First-principles data

Task: estimate the HSE03 result for the (11-20) surface of PdAgSn2 (P-3m1) (10.4 Å film).
Answer: work function 4.44 eV

Q: What does r2SCAN give for the (010) facet of Co-Cu-Al compound CoCu4Al5 (#12) (d_slab = 4.0 Å)?
A: The work function is 4.61 eV.

Task: estimate the PBEsol result for the (110) surface of MoRh3Al2 (P4/mmm) (8.1 Å film).
Answer: work function 4.76 eV

Task: estimate the r2SCAN result for a film, in (10-10) orientation, of Zr-Ir-Pd-Al compound Zr3Ir2PdAl3 (~12 Å thick, indexed on the ordered crystal's axes).
Answer: work function 3.98 eV

Task: estimate the r2SCAN result for the (10-10) facet of YAlSi (yttrium aluminum silicide) (#189) (d_slab = 12.1 Å).
Answer: work function 3.05 eV

Task: estimate the TM result for a (100) film of Ti2MoAl3 (about 8 Å thick (on the ordered crystal's own axes), with Ge for the outermost Al).
Answer: work function 3.67 eV

Q: What does PBEsol give for the (100) facet of BaCoNiP2 (barium cobalt nickel phosphide) (#119) (d_slab = 5.7 Å)?
A: The work function is 3.68 eV.

Task: estimate the WC result for the (110) facet of Ti-Ta-In compound Ti3TaIn2 (#123) (d_slab = 7.0 Å).
Answer: work function 4.35 eV

Q: What does r2SCAN+D3(BJ) give for a substitutional Li impurity at the Zn site in a sheet of zinc indium selenide (substituted fraction x = 1/4) (remark: doubtful)?
A: The work function is 6.79 eV.

Q: What does LDA give for the (110) facet of Ta-V compound Ta3V (#225) (d_slab = 9.1 Å)?
A: The work function is 4.55 eV.

Task: estimate the PBEsol result for the (100) facet of Ca-Zn-Ga compound CaZnGa3 (#107) (d_slab = 8.3 Å).
Answer: work function 4.03 eV

Q: What does r2SCAN give for the (101) facet of Mg-Ti-Au compound MgTiAu4 (#123) (d_slab = 12.7 Å)?
A: The work function is 4.63 eV.

Q: What does r2SCAN give for a film, in (10-10) orientation, of Fe2Ge (iron germanide) (~11 Å thick, outermost Fe replaced by Co)?
A: The work function is 4.68 eV.

Task: estimate the r2SCAN+SOC result for the (100) facet of Ba-Pd-Ga compound BaPd2Ga (#59) (d_slab = 8.7 Å).
Answer: work function 3.04 eV

Task: estimate the HSE06 result for the (001) surface of AgZn4 (C2/m) (5.5 Å film) (remark: doubtful).
Answer: work function 3.90 eV

Q: What does HSE06 give for the (100) surface of CaLa2As2 (P4/mbm) (4.0 Å film)?
A: The work function is 3.06 eV.